DFT results

compound; case; functional; remark; result
rs-ZnO with 2.08% Ce and 2.08% charge-compensating vacancies on the cation sites; fully relaxed, single Zn46CeO48 SQS; GGA-PBEsol; not checked against measurements; unit-cell edge length a 4.281 Å
polar orthorhombic (Pca2_1) HfO2, La on 3.12% of cation sites, Y on 3.12% of cation sites, compensating O vacancies on 1.56% of O sites; fully relaxed, single Hf30LaYO63 SQS; HSE; not checked against measurements; "unit-cell edge length a 5.264 Å; lattice parameter b 5.052 Å; lattice constant c 5.096 Å"
zinc blende AlN with B on 4.17% of the cation sites and Y on 4.17% of the cation sites; stress-free, one quasi-random Al44B2Y2N48 cell; r²SCAN; not checked against measurements; unit-cell edge length a 4.378 Å
polar orthorhombic (Pca21) Hf0.5Zr0.5O2 with La on 6.25% of the cation sites and W on 3.12% of the cation sites; stress-free, one quasi-random Zr15Hf14La2WO64 cell; GGA-PBEsol; not checked against measurements; "unit-cell edge length a 5.272 Å; lattice parameter b 5.076 Å; lattice constant c 5.095 Å"